Simulation summary

| compound | symmetry | case | theory | result |
|---|---|---|---|---|
| zinc-blende aluminum arsenide | #216 | ε = +4.5% along [001], all other strain components zero | r²SCAN | energy relative to the unstrained cell 16.49 meV/atom; uniaxial stress, positive in tension 5.106 GPa |
| PtNiSi2 | Pmn21 | -2% biaxial strain in the (001) plane | PET-MAD-S 1.6 (machine-learned potential) | energy relative to the unstrained cell 8.173 meV/atom; mean in-plane stress, positive in tension -5.008 GPa |
| tetragonal LaYAl$_{2}$O$_{6}$ | #121 | ε = +1.6% along [100], all other strain components zero | GGA-PBEsol | energy relative to the unstrained cell 2.790 meV/atom; uniaxial stress, positive in tension 5.402 GPa |
| orthorhombic ordered Sn$_{0.125}$Si$_{0.375}$Ge$_{0.5}$ | #25 | (001) in-plane biaxial strain of -4.5%, no out-of-plane cell relaxation | GGA-PBEsol | energy relative to the unstrained cell 54.61 meV/atom; mean in-plane stress, positive in tension -9.027 GPa |
| tetragonal LaAgSb$_{2}$ | #129 | under biaxial strain of +1.2% in the (100) plane | GGA-PBEsol | energy relative to the unstrained cell 2.595 meV/atom; mean in-plane stress, positive in tension 1.365 GPa |
| t-lanthanum niobate | - | under biaxial strain of +1% in the (001) plane | PET-OMAD-S (machine-learned potential) | energy relative to the unstrained cell 1.723 meV/atom; mean in-plane stress, positive in tension 1.874 GPa |
| tetragonal lithium hydroxide | #129 | (001) in-plane biaxial strain of +2%, no out-of-plane cell relaxation | PET-OMat-S+D3(BJ) (machine-learned potential) | energy relative to the unstrained cell 2.076 meV/atom; mean in-plane stress, positive in tension 1.811 GPa |
| hafnium disulfide | - | two-dimensional (2D) nanosheet, uniaxially strained in-plane by +1.5%, normal to a shortest lattice vector | MACE-MPA-0 (machine-learned potential) | energy relative to the unstrained cell 2.036 meV/atom; uniaxial stress, positive in tension 1.117 N/m |